Calculated properties

crystal & system & theory & remark & ¹⁷O quadrupolar coupling constant C_Q [MHz] \\
\hline
low-density amorphous structure of InGaZnO$_4$ at 4.75 grams per cubic centimetre & O atom (bonded to 1 In, 1 Ga and 1 Zn; 3.28 Å from the defect) at interstitial H (charge +1; as a hydroxyl; nearest metals In at 2.8 Å, In at 2.8 Å, Ga at 2.8 Å, In at 2.9 Å and Ga at 2.9 Å) & LAK on r2SCAN geometries & such values missed their lab check; a learned potential made the glass & 3.57 \\